Q: What does r2SCAN meta-GGA give for Ce2H6La (Immm)?
A: The density is 5.40 g/cm³, the energy above competing phases is 0 meV/atom, the cohesive energy is 3.57 eV/atom and the states at Fermi level is 0.29 per eV per atom.

Task: estimate the r2SCAN meta-GGA result for Dy2GeO6Pd (P-4m2).
Answer: density 8.00 g/cm³ and energy above competing phases 69 meV/atom

Q: What does r2SCAN meta-GGA give for Hf2N4Ti (Pnma)?
A: The density is 9.58 g/cm³, the energy above competing phases is 52 meV/atom and the cohesive energy is 6.99 eV/atom.

Task: estimate the r2SCAN+rVV10 result for O5SbY2 (P-1).
Answer: density 5.82 g/cm³, energy above competing phases 53 meV/atom and cohesive energy 6.31 eV/atom

Task: estimate the r2SCAN+rVV10 result for Ge3Rb4SiTe6 (P21) (NM calculation).
Answer: density 4.39 g/cm³ and cohesive energy 3.04 eV/atom

Q: What does r2SCAN meta-GGA give for BHf3N5 (Pbam)?
A: The density is 9.91 g/cm³, the energy above competing phases is 80 meV/atom and the cohesive energy is 7.15 eV/atom.

Q: What does r2SCAN+U give for Zn2Ni2O5 (P-1)?
A: The density is 6.06 g/cm³, the energy above competing phases is 60 meV/atom and the states at Fermi level is 0.04 per eV per atom.

Task: estimate the r2SCAN meta-GGA result for NiSb3Ti5 (P63/mcm).
Answer: density 7.06 g/cm³, energy above competing phases 4 meV/atom, cohesive energy 4.54 eV/atom and states at Fermi level 0.65 per eV per atom